Computed values

With PBEsol ΔSCF on r2SCAN+rVV10 geometries, we obtain for an N atom (bonded to 2 C and Hf, and to Hf of the surface) of intact adsorbed Hf(NMe2)4 on (-111) face of monoclinic-phase HfO2 hydroxylated to 2.3 terminal and 2.3 bridging OH nm⁻² with 2.3 coadsorbed H2O nm⁻² (θ = 0.76 nm⁻²) (remark: not checked against measurements; at best metastable, as a reacted form is lower; a bond of the surface opens) a N 1s CLS vs. the N site with one Hf and 2 C as bonded neighbours in gas-phase TDMAHf of -0.06 eV.
With rev-vdW-DF2, we obtain for Ir(CH2CHCHCH)/Ir(100) (remark: this method missed its lab check) an E_f [reference phases: Ir(s), CH4(g), H2(g)] of 3.13 eV.